Simulation summary

Formula	Space group	System	Method	Remark	Defect formation enthalpy ΔH$_f$ [eV]
CoC$_4$N$_2$H$_4$Cl$_2$	-	neutral C-on-Cl antisite (CCl) in a sheet, 26 atoms per supercell, pure elements as reference	DFT-r2SCAN	doubtful	4.90
Mg2Y3Sc	P4/mmm	neutral Y vacancy (next to 8 Mg and 6 Y), 54-atom cell, from the pure elements	DFT (LDA)	doubtful: it includes the strain energy of another functional's geometry	1.73
Mg$_3$TaIr$_4$ intermetallic	P4/mmm	neutral vacancy on the Mg sublattice (VMg) (site 1 of 3), 32 atoms per supercell, pure elements as reference	DFT-r2SCAN	-	3.87
strontium cadmium oxide (Sr$_2$CdO$_3$)	Immm	neutral F in an interstitial position (F$_{i}$), 30 atoms per supercell, pure elements as reference	DFT-r2SCAN	-	-1.06
TaNb$_2$W$_2$Mo intermetallic	Amm2	neutral vacancy on the Nb sublattice (VNb) (14-fold site), 24 atoms per supercell, pure elements as reference	PET-MAD-S 1.6 (machine-learned potential)	-	2.89
ordered Ta$_{0.5}$Nb$_{0.5}$P	Pc	neutral Nb self-interstitial (Nb$_{i}$), 32 atoms per supercell, pure elements as reference	DFT-PBEsol	doubtful: a label or description may not fit the structure that was computed	6.98
LaZn$_5$Ga$_7$ intermetallic	C2	neutral O in an interstitial position (O$_{i}$), 26 atoms per supercell, pure elements as reference	vdW-DF2	doubtful: it includes the strain energy of another functional's geometry	-2.04
Cs2SeCl6	Fm-3m	neutral Se vacancy, 36-atom cell, from the pure elements	DFT-PBEsol	-	4.71
Mg2BrI3	Pm	neutral I vacancy (site 3 of 3), 24-atom cell, from the pure elements	SCAN+rVV10	doubtful: it includes the strain energy of another functional's geometry	3.71
ZrTi3C2	P-3m1	neutral Ti vacancy, 36-atom cell, from the pure elements	DFT-HSE06	doubtful: it includes the strain energy of another functional's geometry	4.54
SnClBr	Pnma	neutral Br-on-Cl antisite, 24-atom cell, from the pure elements	rVV10	-	0.35
BaNi2Ga2	I4/mmm	neutral B interstitial, 25-atom cell, from the pure elements	DFT-r2SCAN	-	-0.21
TiTaMoRu intermetallic	F$\bar{4}$3m	neutral Ta-on-Ti antisite (TaTi), 32 atoms per supercell, pure elements as reference	DFT-r2SCAN	-	0.02
MgZrPdZn intermetallic	F$\bar{4}$3m	neutral Zr-on-Mg antisite (ZrMg), 32 atoms per supercell, pure elements as reference	r2SCAN+SOC	-	0.61
Ti2Ru3IrAl2	P4/mmm	neutral Ti vacancy, 32-atom cell, from the pure elements	DFT (LDA)	doubtful: it includes the strain energy of another functional's geometry	5.61
BaPtGa$_3$ intermetallic	I4mm	neutral Ga-on-Pt antisite (GaPt), 25 atoms per supercell, pure elements as reference	DFT-r2SCAN	-	0.96
ordered Zr$_{0.25}$Ti$_{0.75}$Sb$_{0.5}$P$_{0.5}$	P3m1	neutral Zr-on-Sb antisite (ZrSb) (next to 3 Ti and 3 Zr), 32 atoms per supercell, pure elements as reference	MS-PBEl	doubtful: it includes the strain energy of another functional's geometry	3.60
barium lanthanum silver sulfide (BaLaAgS$_3$)	C2/m	neutral La-on-Ag antisite (LaAg), 36 atoms per supercell, pure elements as reference	MS1	doubtful: it includes the strain energy of another functional's geometry	-2.09
tantalum tungsten nitride (Ta$_2$WN$_3$)	P$\bar{6}$m2	neutral vacancy on the W sublattice (VW), 24 atoms per supercell, pure elements as reference	SevenNet-l3i5 (machine-learned potential)	-	-0.14
TiSn3S5Se3	P1	neutral S vacancy (site 2 of 5), 24-atom cell, from the pure elements	rVV10	-	1.08
cadmium zinc selenide (Cd$_3$Zn$_4$Se$_7$)	R3	neutral vacancy on the Se sublattice (VSe) (next to 2 Cd and 2 Zn), 28 atoms per supercell, pure elements as reference	DFT-HSE06	-	3.08
copper tin antimonide (CuSnSb)	P3m1	neutral Sn self-interstitial (Sn$_{i}$), 27 atoms per supercell, pure elements as reference	DFT-PBEsol	doubtful	-0.24
ordered ZnS$_{0.375}$Se$_{0.5}$Te$_{0.125}$	Pm	neutral vacancy on the Zn sublattice (VZn) (site 8 of 8), 32 atoms per supercell, pure elements as reference	DFT-r2SCAN	doubtful	3.16
Ta$_2$CN	Cmc2$_1$	neutral vacancy on the Ta sublattice (VTa), 32 atoms per supercell, pure elements as reference	DFT-HSE06	doubtful: it includes the strain energy of another functional's geometry	4.29